Computed values

compound  space group  method  result
ordered Ge$_{0.9}$Si$_{0.1}$  R3m, no. 160  DFT-LDA  elastic constant C13 29.88 GPa; elastic constant C33 167.2 GPa; elastic constant C44 51.36 GPa; Poisson's ratio (Hill average) 0.200; Vickers hardness (empirical estimate) 8.568 GPa; longitudinal speed of sound in a polycrystal 5.368 km/s
ordered Mg$_{0.75}$Cd$_{0.25}$O  P$\bar{6}$m2, no. 187  BEEF-vdW  elastic constant C13 75.61 GPa; elastic constant C33 178.6 GPa; elastic constant C44 70.73 GPa; Poisson's ratio (Hill average) 0.335; longitudinal speed of sound in a polycrystal 6.503 km/s; transverse speed of sound in a polycrystal 3.239 km/s
Mg$_2$CdZn$_2$S$_5$  R3m, no. 160  GGA-PBEsol  elastic constant C13 44.31 GPa; elastic constant C33 112.2 GPa; elastic constant C44 17.44 GPa; Poisson's ratio (Hill average) 0.349; longitudinal speed of sound in a polycrystal 5.195 km/s; transverse speed of sound in a polycrystal 2.499 km/s
ZrTiZn  I4mm  GGA-PBEsol  elastic constant C13 102.5 GPa; elastic constant C33 130.0 GPa; elastic constant C44 81.33 GPa; Drude plasma energy (mean over directions) 4.006 eV; Drude plasma energy (in the basal plane) 4.243 eV; Drude plasma energy (along c) 3.486 eV
La2Ru3Fe  R-3m  GGA-PBEsol  elastic constant C13 117.7 GPa; elastic constant C33 189.1 GPa; elastic constant C44 12.78 GPa; largest spin moment on one atom 2.379 μB; Poisson's ratio (Hill average) 0.451; longitudinal speed of sound in a polycrystal 4.080 km/s
K$_4$Na$_2$PBi  P$\bar{6}$m2, no. 187  HISS  elastic constant C13 7.24 GPa; elastic constant C33 29.48 GPa; elastic constant C44 8.91 GPa; Poisson's ratio (Hill average) 0.246; longitudinal speed of sound in a polycrystal 3.352 km/s; transverse speed of sound in a polycrystal 1.945 km/s
Sc$_2$GaAl$_2$N$_5$  R3m, no. 160  HSE  elastic constant C13 89.32 GPa; elastic constant C33 557.9 GPa; elastic constant C44 143.8 GPa; Poisson's ratio (Hill average) 0.227; longitudinal speed of sound in a polycrystal 9.702 km/s; transverse speed of sound in a polycrystal 5.765 km/s
CaInSe$_2$  P4/mmm, no. 123  r²SCAN  elastic constant C13 36.48 GPa; elastic constant C33 81.97 GPa; elastic constant C44 17.11 GPa; Poisson's ratio (Hill average) 0.313; longitudinal speed of sound in a polycrystal 4.111 km/s; transverse speed of sound in a polycrystal 2.143 km/s
SrGaPO  P3m1, no. 156  GGA-PBEsol  elastic constant C13 43.48 GPa; elastic constant C33 108.3 GPa; elastic constant C44 37.56 GPa; Poisson's ratio (Hill average) 0.272; longitudinal speed of sound in a polycrystal 5.372 km/s; transverse speed of sound in a polycrystal 3.008 km/s
TaPt  P4/nmm  GGA-PBEsol  elastic constant C13 190.9 GPa; elastic constant C33 371.1 GPa; elastic constant C44 135.0 GPa; Drude plasma energy (mean over directions) 5.125 eV; Drude plasma energy (in the basal plane) 5.584 eV; Drude plasma energy (along c) 4.054 eV
MgAg$_2$SnS$_4$  P$\bar{4}$2m, no. 111  GGA-PBEsol  elastic constant C13 54.39 GPa; elastic constant C33 74.42 GPa; elastic constant C44 22.44 GPa; Poisson's ratio (Hill average) 0.382; longitudinal speed of sound in a polycrystal 4.333 km/s; transverse speed of sound in a polycrystal 1.896 km/s
AgCu  R$\bar{3}$m, no. 166  GGA-PBEsol  elastic constant C13 95.20 GPa; elastic constant C33 217.9 GPa; elastic constant C44 39.44 GPa; Drude plasma energy (mean over directions) 8.900 eV; Drude plasma energy (in the basal plane) 8.959 eV; Drude plasma energy (along c) 8.781 eV
Cd4SSe2Te  P-4m2  GGA-PBEsol  elastic constant C13 44.88 GPa; elastic constant C33 60.46 GPa; elastic constant C44 21.40 GPa; Poisson's ratio (Hill average) 0.364; longitudinal speed of sound in a polycrystal 3.583 km/s; transverse speed of sound in a polycrystal 1.659 km/s
AgY$_2$Sc  P4/mmm, no. 123  GGA-PBEsol  elastic constant C13 51.80 GPa; elastic constant C33 60.83 GPa; elastic constant C44 42.26 GPa; Drude plasma energy (mean over directions) 3.417 eV; Drude plasma energy (in the basal plane) 3.754 eV; Drude plasma energy (along c) 2.616 eV
Sc$_2$GaAlN$_4$  P4/mmm, no. 123  GGA-PBEsol  elastic constant C13 131.3 GPa; elastic constant C33 374.5 GPa; elastic constant C44 176.8 GPa; Poisson's ratio (Hill average) 0.204; longitudinal speed of sound in a polycrystal 9.333 km/s; transverse speed of sound in a polycrystal 5.690 km/s
ordered Sn$_{0.375}$Si$_{0.625}$  I$\bar{4}$2m, no. 121  HSE  elastic constant C13 48.60 GPa; elastic constant C33 119.6 GPa; elastic constant C44 58.70 GPa; Poisson's ratio (Hill average) 0.227; Vickers hardness (empirical estimate) 7.262 GPa; longitudinal speed of sound in a polycrystal 5.763 km/s